Calculated properties

Calculations on Pb4HfZrSn2O12 [Amm2, #38] with MACE-MPA-0 (machine-learned potential) yield a highest Γ-point phonon frequency of the simulation cell of 768.8 cm-1.
Calculations on neutral antisite sulfur on the tin sublattice (next to 6 Se) in ordered SnS0.5Se1.5 [P3m1, #156] (24-atom host supercell) with HSE06@PBE yield a computed widest DOS gap near the Fermi level EF of 1.163 eV and a computed ε(lowest unoccupied) − ε(highest occupied) of 1.163 eV.
Calculations on Cd2PI(11-20) [R3m, #160] (film 4.3 angstroms in thickness) with r2SCAN meta-GGA (remark: doubtful: it includes the strain energy of another functional's geometry) yield a surface energy γ of 0.2 J m⁻².
Calculations on Mo substituting for W in NbWSe4 [P-6m2] (1 in 4) with MACE-MPA-0 (machine-learned potential) (remark: doubtful: it includes the strain energy of another functional's geometry) yield a substitution energy of -0.3 eV.